Computed values

defect complex of an oxygen vacancy and an added chlorine atom near the a-HfO$_2$/a-SiO$_2$ heterointerface, 1.2 Å deep in a-HfO$_2$, measured from interface 1 by DFT-HSE06 (remark: one site in one model; a metastable level; the glass itself may hold the carrier; includes a wider rearrangement of the stack; this method missed its lab check) → +1/0 CTL referenced to the VBM of amorphous HfO$_2$ 4.98 eV
oxygen interstitial close to the amorphous HfO$_2$/amorphous Al$_2$O$_3$ interface, distance to interface 2 = 0.9 Å, in a-Al$_2$O$_3$, CN(O) = 2 at q = +2, CN(Al) = 2 and CN(Hf) = 2 at q = -2 by TASK (remark: one site in one model; a metastable level in HSE06; the glass itself may hold the carrier; its depth differs with its charge; the same calculation in HSE06 missed its lab check) → +2/+1 CTL referenced to the VBM of amorphous HfO$_2$ 0.38 eV